DFT results

Formula, Space group, System, Functional, Remark, Result
tetragonal ScAsSe, #139, "neutral interstitial C atom, 30-atom cell, from the pure elements", PBEsol, doubtful, energy of formation 4.0 eV
tetragonal Rb2ScAlF4Cl4, #139, -, PET-MAD-S 1.6 (machine-learned potential), -, bulk modulus B 49 GPa
tetragonal intermetallic Pd7In(100), #139, 5.9 Å film, vdW-DF-cx, -, E_vac − E_F 4.9 eV
BeAg2SnS4, I-42m, "(100) surface, 7.9 Å film", HISS, -, computed bandgap 1.8 eV
monoclinic zirconium molybdenum oxide (ZrMoO5), #15, "substitutional N on the O site (site 2 of 3), 10% N", r2SCAN, -, total spin moment per cell 1 Bohr magnetons; maximum spin magnetic moment on a single atom 0.401 Bohr magnetons
ZrSn2S6, P-31m, "N substituting for S, 1 in 18", rVV10, -, substitutional energy 2.4 eV
monoclinic Ga6Al2P3As5, #6, -, AM05, -, computed largest spacing between adjacent energy levels near the Fermi level 1.089 eV; computed energy separation between the highest filled and lowest empty states 1.089 eV
rhombohedral zirconium titanium nitride (Zr2Ti5N7), #166, -, HISS, -, N(E) within ~0.4 eV of E_F 0.303 states/eV per atom
orthorhombic Zr4SiC2, #63, "substitutional P on the C site, 1 in 8", PET-OMat-S (machine-learned potential), -, substitutional energy -0.5 eV
tetragonal intermetallic ZrTi2Fe3, #123, -, EAM (force field), -, single-crystal elastic constant C44 88.91 GPa; ν_H 0.328; polycrystalline P-wave velocity 5.612 km s⁻¹; polycrystalline transverse sound velocity 2.840 km s⁻¹; Θ_D (elastic) 388.2 K
ScPd6Sn2, P-62m, "(10-10) surface, 6.5 Å film", SCAN+rVV10, -, computed bandgap 0.0 eV
trigonal barium strontium titanium oxide (BaSr2Ti3O9), #164, "neutral O vacancy defect (site 2 of 2), 30-atom cell, from the pure elements", r2SCAN, -, energy of formation 5.8 eV
monoclinic InGa3Te2Se2, #8, "2D sheet, 1 layer", r2SCAN+D3(BJ), -, direction-averaged hole mass m_h (harmonic mean) 0.219 mₑ
Ca4Pd2Au, R-3m, -, HSE12s, -, N(E) within ~0.4 eV of E_F 0.408 states/eV per atom
orthorhombic scandium zinc nitride (Sc3ZnN), #63, "(110) surface, 6.3 Å film", r2SCAN, -, average nearest-neighbor distance ⟨d_NN⟩ 2.226 angstrom; film thickness (nucleus to nucleus) 5.298 angstrom; shortest interatomic distance d_min 2.073 angstrom
rhombohedral intermetallic Rh4Cu, #166, -, PET-OMAD-S (machine-learned potential), -, Voigt–Reuss–Hill shear modulus 138.6 GPa; polycrystalline Young's modulus (Hill) 352.4 GPa; single-crystal elastic constant C11 483.9 GPa; single-crystal elastic constant C12 161.5 GPa; single-crystal elastic constant C13 139.4 GPa; single-crystal elastic constant C33 462.1 GPa
tetragonal intermetallic CrAl3, #139, "substitutional Mo on the Cr site, 1 in 8", PBEsol+DMFT, -, largest screened d-shell local moment in the paramagnetic phase 1.925 Bohr magnetons; max. d-shell μ_inst 2.604 Bohr magnetons
monoclinic hafnium tantalum silicide (Hf2Ta3Si4), #14, "(010) surface, 10.2 Å film", r2SCAN, "doubtful: the average over energy may be far from the value at the Fermi level itself, and can even change the other way", N(E) within ~0.2 eV of E_F 0.440 states/eV per atom
tetragonal intermetallic Y2ZnAl(110), #123, 7.5 Å film, HSE12+SOC, -, N(E) within ~0.2 eV of E_F 0.531 states/eV per atom
tetragonal intermetallic Y2RuPt3Ga4, #115, -, r2SCAN, -, N(E) within ~0.4 eV of E_F 0.474 states/eV per atom
orthorhombic strontium magnesium germanide (SrMgGe3), #63, "(001) surface, 8.1 Å film", TASK, doubtful, E_vac − E_F 3.6 eV
BaCa3Al8, R3m, -, r2SCAN, -, N(E) within ~0.4 eV of E_F 0.476 states/eV per atom
orthorhombic strontium silver selenide (SrAg5Se4), #71, "neutral Ag vacancy defect (4-fold site), 30-atom cell, from the pure elements", PBEsol, -, energy of formation 0.5 eV
rhombohedral intermetallic Ag5In, #155, -, r2SCAN+D4+SOC, -, N(E) within ~0.4 eV of E_F 0.253 states/eV per atom
monoclinic barium aluminum telluride (Ba2AlTe4), #11, -, PBEsol, doubtful, N(E) within ~0.4 eV of E_F 0.029 states/eV per atom
monoclinic tantalum tungsten molybdenum nitride (Ta2WMoN4), #10, "substitutional Hf on the Ta site (site 2 of 2), 1 in 8", PBEsol, -, substitutional energy -0.8 eV
cubic intermetallic TiVMoCo(110), #216, 4.2 Å film, LDA, doubtful: it includes the strain energy of another functional's geometry, E_surf 2.7 J m⁻²
Ir3Pt, P4/mmm, "Pd substituting for Pt, 1 in 8", r2SCAN, -, substitutional energy 0.1 eV
tetragonal intermetallic CaRu4Sn6, #121, "substitutional Ga on the Sn site (site 1 of 2), 1 in 18", r2SCAN, -, substitutional energy 0.5 eV
NiAl12, Im-3, "(001) surface, 11.2 Å film", LDA, -, computed bandgap 0.0 eV
monoclinic intermetallic Ni3Cu(010), #12, 6.2 Å film, PBEsol, -, E_vac − E_F 4.7 eV
tetragonal calcium rhodium silicide (CaRhSi), #129, -, HISS, -, computed bandgap 0.0 eV